DFT results

| Compound | Space group | Case | Method | Remark | Result |
|---|---|---|---|---|---|
| surface reaction Mo(CH₂CHCH₂)₄(ads) → Mo(CH₂CHCH₂)₃(ads) + CH₂CHCH₂(ads) on NH-covered Mo(110) (9.1 NH per nm²) | - | cell cross-section 1.75 nm^2 | harmonic transition-state theory on RPBE//rev-vdW-DF2 | the layer rearranges into a higher form than its reference, and a lower one may exist; the layer has a lower arrangement that the search missed; may be too fast, as any rise to the separated fragments isn't counted; the reactant is unbound in this method, so this means little | log10 of the forward rate coefficient in s⁻¹ at 200 °C 5.6; log10 of the forward rate coefficient in s⁻¹ at 300 °C 7.0; log10 of the forward rate coefficient in s⁻¹ at 400 °C 8.0 |
| interstitial H in amorphous In-Al-Zn oxide (In:Al:Zn = 3:1:2) | - | 18 sampled sites that can trap electrons, Fermi level at the conduction band minimum | HSE06 | a learned potential made the glass; not checked against measurements | share of sites most stable in charge state +1 100 % |
| amorphous In-Ga-Zn oxide (In:Ga:Zn = 5:1:6) | - | In atom (with a share of the trapped electrons; neighbours O at 2.10, 2.14 and 2.22 Å; nearest metal In at 2.98 Å; 3.08 Å from the defect) at interstitial H (charge -1; as a hydroxyl; nearest metals In at 2.6 Å, In at 2.6 Å, In at 2.6 Å, Ga at 2.7 Å and Zn at 2.9 Å) | HSE06 ΔSCF on r2SCAN geometries | not checked against measurements; a learned potential made the glass; it may ionize in a larger cell; metals trap two of the electrons, and in HSE06 such forms are almost never as stable as charge +1; includes a lasting rearrangement of the glass; without the cell's charged background, about 0.2 eV higher per unit of positive charge | In 3d chemical shift in binding energy, referenced to the average of all In sites in the defect-free film -0.70 eV |
| Al diffusion along the coincidence interface of Cu(111) with Si-terminated 3C-SiC(111) | - | matched at 13:9 surface cells, rotated by 13.9°, SiC strained by -1.4% and -1.4% | PBEsol | the same calculation in r2SCAN missed its lab check; an idealized interface | relative energy of substitutional Al, referenced to the most stable Al state there 0.00 eV; energy of the Al_Cu–V_Cu pair relative to the most stable Al state there 1.00 eV |
| amorphous Ga2O3 | - | O atom (bonded to 4 Ga; to 3 Ga without the defect; 2.11 Å from the defect) at an O vacancy holding one H (charge -1; as H on metal; the missing O was bonded to 3 Ga; nearest metals Ga at 1.7 Å, Ga at 1.7 Å, Ga at 2.0 Å, Ga at 3.3 Å and Ga at 3.3 Å) | r2SCAN | such values missed their lab check; a learned potential made the glass; metals trap two of the electrons | ¹⁷O quadrupolar coupling constant C_Q 3.42 MHz; electric field gradient asymmetry parameter 0.29 |
| the aqueous cleavage of the Si-O bond of SiF3-OSiH3 (a cluster model of SiO2) by acid hydrolysis with H3O⁺ | - | 6 further explicit waters, etchant at 1 mol/L, associative path | PBE0-D3(BJ)/SMD//B3LYP-D4 | this method missed its lab check; the change with temperature is unreliable; rough, as its top isn't a saddle; probably too high, as the hydronium must stay beside the bond | log10 of the per-bond transition state theory rate in s⁻¹ at 80 °C in 1 M etchant 5.3; log10 of the per-bond transition state theory rate in s⁻¹ at 160 °C in 1 M etchant 4.9 |
| PtAl₂ (platinum dialuminide) | Fm-3m | substitutional Cr impurity at the Pt site (Cr(Pt)), rich limits from the elemental reference phases or the onset of spontaneous vacancy formation, neglecting secondary compound phases | optB86b-vdW on r2SCAN geometries | not checked against measurements | solution energy of Cr under Pt-rich conditions, relative to bulk Cr 4.17 eV; solution energy of Cr under Al-rich conditions, relative to bulk Cr 1.52 eV |
| amorphous gallium-zinc oxide (5:1 Ga:Zn) | - | Zn atom (neighbours O at 1.92, 1.95, 1.98 and 2.04 Å; nearest metal Ga at 2.90 Å), quenched sample no. 7, free of defects | HSE06 ΔSCF on r2SCAN geometries | not checked against measurements; a learned potential made the glass | Zn 2p chemical shift in binding energy, referenced to the average of all Zn sites in the defect-free film 0.13 eV |
| TiAl₃ (titanium trialuminide) | I4/mmm | Mo diffusion via vacancies, begun from Mo on an Al site and an Al vacancy, lowest pair configuration with Mo relocated to an Ti site | optB86b-vdW on r2SCAN geometries | not checked against measurements; a lower, disordered structure isn't counted; the host rearranges differently round the pair and the lone vacancy | solute–vacancy binding energy (positive = attractive) 0.78 eV |
| F_O in amorphous In-Ga-Zn-O (In:Ga:Zn = 1:1:2) | - | net charge +1, twofold-coordinated fluoride, Ga–F = 1.93 Å, In–F = 2.19 Å | r2SCAN | a learned potential made the glass; it settled at another place or with other bonds | highest harmonic LVM wavenumber of the defect in a rigid host 412 cm⁻¹; net atomic charge of that F from Bader analysis -0.80 e |
| amorphous indium-zinc oxide (1:2 In:Zn) | - | Zn atom (bonded to 4 O; 3.83 Å from the defect) at an O vacancy holding two H (charge 0; as two H on metals; the missing O was bonded to 1 In and 3 Zn; nearest metals Zn at 1.8 Å, In at 1.8 Å, Zn at 2.2 Å, Zn at 2.7 Å and In at 3.2 Å) | LAK on r2SCAN geometries | such values missed their lab check; a learned potential made the glass | QCC C_Q for Zn-67 -15.2 MHz |
| β-Si3N4 | P63/m | interstitial H next to interstitial H, net spin 1 μB at charge -1 and 0 μB at charge -2, in a metastable form at charge -2 | HISS | one charge is never the lowest (negative U); the pair isn't bound at some charges; this method missed its lab check | (-1/-2) double acceptor level above the valence band 6.10 eV; (-1/-2) double acceptor level below the conduction band 0.52 eV |
| NbSi₂ (niobium disilicide) | P6₂22 | substitutional Cu impurity at the Si site (Cu(Si)) | PBEsol on r2SCAN geometries | not checked against measurements | solution energy of Cu relative to bulk Cu and bulk Si 1.31 eV |
| O/NiSi(010) (coverage 14.2 atoms nm⁻², clean starting surface, Pnma cell with b shortest) | - | removal of one surface atom as NiO(g), 1.13 nm^2 surface supercell | rev-vdW-DF2//r2SCAN+rVV10 | not checked against measurements; a rebuilt layer, which a real surface needn't reach; an upper bound; the starting surface has a lower form | minimum removal energy over the sites sampled, any ligands coming from the surface 7.64 eV |
| reaction Hf(N(CH3)2)3(NH3)(Cp)* → Hf(N(CH3)2)2(NH3)(Cp)* + N(CH3)2* on Hf/N-terminated HfN(100) | - | - | RPBE//rev-vdW-DF2 | this method puts whole depositions too far uphill | energy change of the surface reaction, each species adsorbed on its own -0.71 eV |
| t-phase HfO₂ (P42/nmc) with 6.25% Lu (cation-site basis) and 1.56% compensating O vacancies (O-site basis) | - | in-plane cell vectors of the polar phase's (001) plane scaled by -2% biaxial strain, own orientation of lowest energy, one special quasi-random Hf₃₀Lu₂O₆₃ cell | r2SCAN | the same calculation in r2SCAN+rVV10 missed its lab check | total energy relative to the ferroelectric orthorhombic (Pca2_1) film 45.0 meV per formula unit |
| amorphous indium-gallium oxide (3:1 In:Ga) | - | Ga atom (bonded to 4 O; 3.72 Å from the defect) at an O vacancy (charge 0; the missing O was bonded to 3 In and 1 Ga; nearest metals Ga at 1.6 Å, In at 2.0 Å, In at 2.3 Å, In at 2.7 Å and Ga at 3.4 Å) | LAK on r2SCAN geometries | such values missed their lab check; a learned potential made the glass; it may ionize in a larger cell; the sign means little, as η is near 1 | ⁷¹Ga NMR quadrupolar coupling parameter C_Q -9.5 MHz |
| cubic yttrium sesquioxide | Ia-3 | vacant O site paired with a substitutional Zr impurity at the Y site (Va(O)–Zr(Y)), charge 0, spin 1/2, on the Y site with 6 O at a mean 2.28 Å, about C1 symmetry, nucleus: Y with 5 O at 2.26 to 2.32 Å, 3.75 Å from the atom with the most spin | HSE06 | the isotropic part lacks core polarization | yttrium-89 principal hyperfine coupling closest to zero -58.8 MHz; intermediate-magnitude principal component of A(⁸⁹Y) -59.3 MHz; ⁸⁹Y HFC principal value (largest in magnitude) -69.6 MHz |
| volume diffusion of Cl in fcc Au | - | - | PBEsol | the same calculation in r2SCAN missed its lab check | activation enthalpy of diffusion, including any defect formation enthalpy 0.88 eV |
| HfO2 | - | recoiling O atom, monoclinic baddeleyite structure, axes a < b < c, β = 99°, bonded to 4 Hf, 192-atom cell at 0 K, kicked along [1 0.58 -0.25], 31° from pointing at a bonded neighbour, on a line that passes 1.0 Å from the O atom 2.8 Å ahead, one trajectory after a recoil of 35.7 eV | PBEsol on r2SCAN geometries | not checked against measurements | max. PE over trajectory frames (perfect lattice taken as zero) 24.57 eV |
| hafnon (hafnium(IV) silicate) | - | vacant O site paired with a substitutional B impurity at the Si site (Va(O)–B(Si)), charge 0, spin 1/2, about Cs symmetry, nucleus: Si with 4 O at 1.62 to 1.63 Å, 3.6 Å from the atom with the most spin | DD-PBE0 on HSE06 geometries | - | net unpaired spin inside the atomic Voronoi polyhedron 0.003 electrons |
| ordered In₀.₅Al₀.₅P | P-4m2 | B interstitial (Bᵢ), dopant-favourable growth limit, μ_B − μ_B(elemental) = -0.25 eV | r2SCAN with HSE06 band edges | a lower state may be missing; not checked against measurements | formation energy E_f of the defect with charge +3 for a Fermi level at the top of the valence band 1.86 eV; formation energy E_f of the defect with charge +2 for a Fermi level at the top of the valence band 2.38 eV; formation energy E_f of the defect with charge +1 for a Fermi level at the top of the valence band 2.75 eV; formation energy E_f of the defect with charge 0 for a Fermi level at the top of the valence band 4.20 eV; formation energy E_f of the defect with charge -1 for a Fermi level at the top of the valence band 5.99 eV; formation energy E_f of the defect with charge -2 for a Fermi level at the top of the valence band 8.15 eV |
| Si (Fd-3m) with Be on 3.12% of the Si sites (1.5×10²¹ cm⁻³) | - | periodic array of neutral dopants, at the undoped r2SCAN lattice, no spin-orbit coupling | TASK on r2SCAN geometries | the same calculation in HSE06 missed its lab check | Drude effective mass for an equal density of holes in the rigid bands of the undoped host 0.402 m_0; bare plasma frequency ω_p of the pristine host under rigid-band p-type doping to the same carrier density 3.26 eV |
| surface reaction HCO_ads → CO_ads + H_ads on RuAl(110), Al/Ru termination | - | - | RPBE//rev-vdW-DF2 | not checked against measurements | energy change of the surface reaction, each species adsorbed on its own -1.16 eV |
| hydroxylated bixbyite In₂O₃(111) surface with 3.4 bridging OH groups per nm² | - | Hf atom (in C8H25HfN4; bonded to 4 N, and to 2 O of the surface) of reacted Hf(NMe2)4 (turned into C8H25HfN4 (with H from the slab, on In and O)), surface coverage 0.56 nm⁻² | HSE06 ΔSCF on r2SCAN+rVV10 geometries | its lab check passed, but had no case like this; its calibration, in a metal, may not carry over; other products may be lower; less sure for a transition metal in a compound | Hf 4f7/2 BE (vs. E_vac of the adsorbate-free surface, one-point calibration to experiment) 20.01 eV |
| theta-aluminum(III) oxide | - | H interstitial paired with the H interstitial (Hᵢ–Hᵢ), +1 charge state, S = 1/2, symmetry close to C1 | DD-PBE0 on HSE06 geometries | this charge is never the stable one | net unpaired spin on all aluminum atoms combined 0.07 electrons; net unpaired spin on all hydrogen atoms combined 0.56 electrons; net unpaired spin on all oxygen atoms combined 0.37 electrons |
| N_O with added F near the a-Al₂O₃/a-InGaZnO₄ interface | - | in the amorphous InGaZnO₄, 0.2 Å away from interface 1 | r2SCAN | one site in one model; includes a wider rearrangement of the stack; its depth differs with its charge; not checked against measurements | binding energy of F relative to a free F atom (positive if bound), Fermi level at the VBM of amorphous InGaZnO₄ 3.62 eV; binding energy of F relative to a free F atom (positive if bound), Fermi level at midgap of amorphous InGaZnO₄ 4.37 eV |
| amorphous SiO2 with 4.1 OH per nm² | - | reaction O-SiMe2(NMe2)* + H2O → O-SiMe2(OH)* + HNMe2 (co-reactant's ligand exchange; following O-H* + SiMe2(NMe2)2 → O-SiMe2(NMe2)* + HNMe2; the grafted Si is bonded to one O of the surface), 1.45 nm² cell | ωB97M-V//r2SCAN+rVV10 | r2SCAN+rVV10 missed its lab check on barriers; a higher saddle may lie on the way; one patch of a glass that a learned potential made; the saddle covers only a later part of the step; the saddle covers only part of the step | reverse activation barrier measured from the adsorbed final state 0.94 eV |
| pristine Ru(0001) | - | ordered monolayer of the carboxylic acid C12H22O2 (R-COOH → RCOO* + ½ H2, R = undec-10-enyl), 1-molecule cell, 5.29 molecules/nm² | rev-vdW-DF2 | this kind of calculation missed its lab check; such tilts were far too large | tilt angle of the tails relative to the surface normal 8 deg |
| P-4m2 InAlP₂ doped with 1.4×10²¹ cm⁻³ Si (12.5% of the Al sites) | - | ordered alloy, periodic dopants in charge state q = 0, undoped lattice parameters from r2SCAN, w/o SOC | TASK on r2SCAN geometries | not checked against measurements; the Fermi level is uncertain; the sampled k-points may miss some valleys | Fermi level position with respect to the conduction band edge (E_F − E_c) 0.214 eV |
| an extra Ru atom in amorphous MgAl2O4 | - | charge 0, mean over cells' lowest sites | HSE06 on r2SCAN geometries | not checked against measurements; a learned potential made the glass | solution energy relative to an isolated Ru atom -1.44 eV |
| amorphous Ga-Zn oxide (Ga:Zn = 1:1) | - | Ga atom (bonded to 4 O; 2.43 Å from the defect) at interstitial H (charge -1; as a hydroxyl; nearest metals Ga at 2.4 Å, Ga at 2.6 Å, Zn at 2.7 Å, Ga at 2.8 Å and Ga at 2.8 Å) | r2SCAN | such values missed their lab check; a learned potential made the glass; metals trap two of the electrons | ⁷¹Ga NMR quadrupolar coupling parameter C_Q 19.8 MHz; electric field gradient asymmetry parameter 0.45 |